Calculated properties

| compound | system | theory | remark | result |
|---|---|---|---|---|
| bare TiN(100) | Mo(CO)6 adsorbed on a full inhibitor layer of hexafluoroacetylacetone (enol) (bound by Hhfac → C5HO2F6* + ½ H2; 2.8 per nm²), less one molecule per cell,, 1.78 nm² cell | rev-vdW-DF2//r2SCAN+rVV10 | not checked against measurements; its electronic state is in doubt | energy of molecular adsorption, with negative values meaning bound -0.11 eV |
| a-SiO₂ with an OH site density of 4.1 sites/nm² | reaction O-H* + Y(MeCp)3 → O-Y(MeCp)2* + MeCpH (Y(MeCp)3 = tris(methylcyclopentadienyl)yttrium) at a full inhibitor layer of (dimethylamino)trimethylsilane (bound by SiMe3(NMe2) + H* → SiC3H9* + C2H7N; 2.8 per nm²), 10 Pa gas pressure, 1.45 nm² cell | transition-state theory on optB88-vdW//r2SCAN+rVV10 | not checked against measurements; a product has no bond to the surface, and might desorb; a spectator ligand has slipped on or left its metal; one patch of a glass that a learned potential made; other bonds change too; the slab has a lower form; with estimated vibrations | log10 of the site-normalized net reaction rate in s⁻¹ at 150 °C, with competing channels neglected -28.4; log10 of the site-normalized net reaction rate in s⁻¹ at 250 °C, with competing channels neglected -23.5; log10 of the site-normalized net reaction rate in s⁻¹ at 350 °C, with competing channels neglected -20.1 |
| a-HfO₂ with an OH site density of 6.7 sites/nm² | reaction [C4H9S]* + Y(MeCp)3 → MeCp* + [C4H9S]Y(MeCp)2 (Y(MeCp)3 = tris(methylcyclopentadienyl)yttrium) at a full inhibitor layer of butanethiol (bound by BuSH + OH* → C4H9S* + H2O; 3.3 per nm²), 10 Pa gas pressure, 1.19 nm² cell | transition-state theory on optB88-vdW//r2SCAN+rVV10 | not checked against measurements; from a constrained structure, not a true saddle; in the adsorbed product the ligand only bridges to the surface; one patch of a glass that a learned potential made; with estimated vibrations | log10 of the rate constant of the reverse reaction in s⁻¹ at 250 °C 6.3 |
| W (110), bare | tetrakis(dimethylamido)hafnium adsorbed on a full inhibitor layer of pentanenitrile (bound by BuCN → C5H8N* + ½ H2; 2.7 per nm²), less one molecule per cell,, 1.48 nm² of surface per supercell | transition-state theory on rev-vdW-DF2//r2SCAN+rVV10 | not checked against measurements; its electronic state is in doubt; with estimated vibrations | Arrhenius parameter E_a of molecular desorption at 250 °C 0.78 eV; log10[k_des,mol (s⁻¹)] at 150 °C 9.8; log10[k_des,mol (s⁻¹)] at 250 °C 11.6; log10[k_des,mol (s⁻¹)] at 350 °C 12.8 |